First-principles data

Task: estimate the r2SCAN result for a neutral vacancy on the Si sublattice (next to 4 Si) in GeSi2 (Pmna) (24-atom supercell, Si-rich conditions).
Answer: E_form 3.45 eV

Q: What does PBEsol give for a (010) film of Ca3YZr2N6 (about 10 Å thick ({11-20} on the underlying hexagonal axes), with Cd for the outermost Ca)?
A: The work function φ is 5.04 eV.

Q: What does r2SCAN give for a Bi-on-Si substitution in IrPtSi (F-43m) (1/8 substitution)?
A: The length of lattice vector a is 5.720 Å, the average distance from the dopant site to its 8 nearest neighbors is 2.629 Å and the relative change in volume per atom is 4.454 %.

Task: estimate the r2SCAN+rVV10 result for the (1 1 0) facet of BaY2Ag3 (P4/mmm) (film 5.2 angstroms in thickness).
Answer: work function φ 2.84 eV

Q: What does WC give for the (010) surface of Ga2Al2NP3 (Cm) (5.5 Å film)?
A: The CBM depth below vacuum is 4.75 eV.

Task: estimate the N12 result for a neutral Al interstitial in In3Al3PAs5 (R3) (24-atom cell).
Answer: calculated largest energy gap near the Fermi level 0.338 eV and calculated highest occupied to lowest unoccupied eigenvalue gap 0.000 eV

Task: estimate the HSE06 result for the (1 1 0) facet of MnRhCoSi (F-43m) (film 6.1 angstroms in thickness).
Answer: net spin moment 1.40 μB/atom

Q: What does PBEsol give for a Mn-on-Fe substitution in TaRuFeAl (F-43m) (1/8 substitution) (remark: doubtful)?
A: The net magnetic moment of the simulation cell (spin only) is 0.333 μ_B and the largest atomic spin magnetic moment is 0.217 μ_B.

Task: estimate the PBEsol result for the (1 0 0) facet of RhNi (I41/amd) (film 3.6 angstroms in thickness).
Answer: net spin moment 0.58 μB/atom

Task: estimate the r2SCAN result for Heusler HfPd2Sn (Fm-3m).
Answer: calculated Eg 0.00 eV

Task: estimate the vdW-DF2 result for the (10-11) facet of BaCa2P2 (P-3m1) (film 14.5 angstroms in thickness).
Answer: CBM depth below vacuum 2.25 eV

Task: estimate the HSE06 result for a neutral vacancy on the Mo sublattice (site 1 of 2) in Mo2Ir5Pt (Amm2) (32-atom host supercell).
Answer: N(E) within ~0.4 eV of EF 0.491 states/eV per atom

Q: What does PBEsol give for the (0001) facet of MnPt3Sb8 (R-3) (film 3.7 angstroms in thickness) (remark: not the ground state)?
A: The spin polarisation near the Fermi level is -9.35 % and the largest atomic spin magnetic moment is 3.318 μ_B.

Task: estimate the PET-OMat-S (machine-learned potential) result for a neutral vacancy on the In sublattice (site 2 of 5) in In5AlAs3Sb3 (Pm) (24 atoms per supercell, pure elements as reference).
Answer: E_form 2.52 eV

Task: estimate the HSE06 result for a (100)-cut slab of Sr2NiO3Cl (slab thickness of about 8 Å).
Answer: net spin moment 0.14 μB/atom

Q: What does HSE06 give for the (0 1 0) facet of Ga2SSeTe (Cc) (film 6.9 angstroms in thickness)?
A: The CBM depth below vacuum is 4.07 eV.